Computed values

| Crystal | Space group | Case | Method | Remark | Result |
|---|---|---|---|---|---|
| zinc-blende GaP | - | Ga-site Os (OsGa), charge state +1 | DFT-r2SCAN | such values missed their lab check, which had only other elements; one k-point can split like atoms by about 0.3 eV | initial-state P 2p core-level binding-energy shift relative to the perfect crystal, averaged over 4 atoms 2.3 Å from the defect center 0.72 eV; initial-state Ga 2p core-level binding-energy shift relative to the perfect crystal, averaged over 11 atoms 3.9 Å from the defect center 0.29 eV |
| zinc-blende InP | F-43m | Nb on In's site, charge +2 | DFT-r2SCAN | such values missed their lab check, which had only other elements; one k-point can split like atoms by about 0.3 eV | initial-state P 2p core-level binding-energy shift relative to the perfect crystal, averaged over 4 atoms 2.4 Å from the defect center 0.65 eV; initial-state In 3d core-level binding-energy shift relative to the perfect crystal, averaged over 12 atoms 4.2 Å from the defect center 0.61 eV |